Li2Ac3OsO9 (P-3m1) by r2SCAN => volume 12.6 Å³/atom